First-principles data

At the r²SCAN+U level, inverse spinel NiFe2O4 in Imma shows a density of 5.17 g/cm³ and an energy above competing phases of 121 meV/atom. In the lab, NiFe2O4 (Fd-3m) shows a density of 5.38 g/cm³ (theoretical (fully dense) density).
At the r2SCAN level, SrSc2ThO6 in P4/nbm shows a density of 6.40 g/cm³ and a cohesive energy of 7.02 eV/atom.
According to r2SCAN, Yb2LuO2(BO3) in P2/m has a density of 8.60 g/cm³, a cohesive energy of 6.38 eV/atom and a states at Fermi level of 0.31 per eV per atom.
At the r2SCAN level, NdRuSi in P4/nmm shows a density of 7.34 g/cm³, an energy above competing phases of -32 meV/atom and a states at Fermi level of 0.69 per eV per atom.
At the r²SCAN+rVV10 level, K2Ti(BO3)2 in P-3m1 shows a density of 2.91 g/cm³ and a cohesive energy of 6.02 eV/atom.
At the r2SCAN level, LiAg2F4 in I4/mcm shows a density of 5.14 g/cm³, an energy above competing phases of 63 meV/atom and a cohesive energy of 3.30 eV/atom.
At the r2SCAN level, Ba2ZnN2 in I4/mmm shows a density of 5.43 g/cm³, an energy above competing phases of -68 meV/atom and a cohesive energy of 3.64 eV/atom.
At the r²SCAN+U+rVV10 level, rock-salt MnO shows a density of 5.43 g/cm³ and an energy above competing phases of -110 meV/atom. As measured, it has a density of 5.37 g/cm³ (manganosite, cubic).
According to r2SCAN, RbCuThS3 in Cmcm has a density of 5.00 g/cm³, an energy above competing phases of -69 meV/atom and a cohesive energy of 4.94 eV/atom.
According to r2SCAN, NaLiF2 in Fd-3m has a density of 2.81 g/cm³, an energy above competing phases of 43 meV/atom and a cohesive energy of 4.12 eV/atom.
According to r²SCAN+U+rVV10, CsCrCl3 in Cmcm has a density of 3.54 g/cm³ and an energy above competing phases of 13 meV/atom.
At the r²SCAN+rVV10 level, V3F8 in P2/m shows a density of 3.75 g/cm³, a cohesive energy of 5.20 eV/atom and a states at Fermi level of 0.50 per eV per atom.